[PBEsol] In₂Ga₆As₆BiP [Pm, #6]: heat of formation = -0.19 eV atom⁻¹
[HSE06] In₇N₃P₃As [Cm, #8]: heat of formation = -0.04 eV atom⁻¹
[r2SCAN+rVV10+SOC] Ba₂YS₃ [C2/m, #12] (remark: doubtful: it includes the strain energy of another functional's geometry): heat of formation = -2.43 eV atom⁻¹
[PBEsol] YSc₆N₇ [Immm, #71]: heat of formation = -2.01 eV atom⁻¹
[N12] PbCd₃S₄ [Cm, #8] (remark: doubtful: it includes the strain energy of another functional's geometry): heat of formation = -0.45 eV atom⁻¹
[MACE-MPA-0 (machine-learned potential)] WMoC [P-3m1]: heat of formation = -0.03 eV atom⁻¹
[MACE-MPA-0 (machine-learned potential)] MgCdSc₃Ag [I4/mmm, #139]: heat of formation = -0.21 eV atom⁻¹
[LDA] In₄GaAs₂N₃ [C2/m, #12] (remark: doubtful: it includes the strain energy of another functional's geometry): heat of formation = 0.03 eV atom⁻¹